Compound	Space group	Method	n(B 2p) per atom summed over filled states	Band center ε_2p − E_F of occupied B states [eV]
LaMo2B6	Immm	r2SCAN meta-GGA	2.4	-4.76